Compound, Space group, Theory, Result
ScInCl6, C2, r2SCAN+rVV10, calculated band gap of the monolayer 4.06 eV; calculated minimum vertical band gap of the free-standing layer 4.08 eV
Tl2SrO2, R-3m, HSE06 hybrid DFT, calculated band gap of the monolayer 3.06 eV
C24H20N2O10Pb2, P-1, r2SCAN+rVV10, calculated band gap of the monolayer 3.87 eV; calculated minimum vertical band gap of the free-standing layer 3.89 eV; calculated monolayer bandgap with SOC 3.72 eV
CdI, P-3m1, HSE06 hybrid DFT, calculated band gap of the monolayer 3.12 eV
GaSeCl, Pmn21, HSE06 hybrid DFT, calculated band gap of the monolayer 4.01 eV
YOCl, R-3m, HSE06 hybrid DFT, calculated band gap of the monolayer 5.90 eV
CaMn3Br8, R-3m, HSE06 hybrid DFT, calculated band gap of the monolayer 4.42 eV
NiS2 (nickel disulfide), P21/c, HSE06 hybrid DFT, calculated band gap of the monolayer 2.51 eV
BaGe2Br6, C2/m, HSE06 hybrid DFT, calculated band gap of the monolayer 3.01 eV
K2Ti(OH)6, R-3, HSE06 hybrid DFT, calculated band gap of the monolayer 5.59 eV
AuNb2Se4, P3m1, r2SCAN+rVV10, calculated band gap of the monolayer 0.00 eV
MnSb2F12, P-1, HSE06 hybrid DFT, calculated band gap of the monolayer 4.83 eV